Simulation summary

According to DFT (PBEsol), Ag₄AsF (R3̄m, no. 166) (pressurized to 10 GPa) has a volumetric strain of -8.017 %. According to r2SCAN meta-GGA, GaAl4P4As (R3m) (at 2 GPa) has a volumetric strain of -2.179 %. According to DFT (PBE), CuBa₂S₃ (P6̄, no. 174) (pressurized to 6 GPa) has a volumetric strain of -14.42 %. According to rev-vdW-DF2, ZnSnO2 (P4/nmm) (at 4 GPa) has a volumetric strain of -5.935 %.